## clean Si(111)-2×2 with adatoms, band of the Si-Si stretch of SiH2 bonded to two Si (mixed with the Si-Si stretch of SiH3 bonded to Si; motion of the slab's own bonds; one mode per cell) at the reacting site after the step Si2H6(g) → Si2H5* + H* (at an adatom and the nearest rest atom (bare Si and bare Si)), 1.5 nm² cell
r2SCAN+rVV10 results
remark: not checked against measurements; this method's intensities are noisy on Si and Ge, and weak ones by twofold or more; the product may have lower forms
infrared intensity (per cell, field normal to the surface): 0.0 km/mol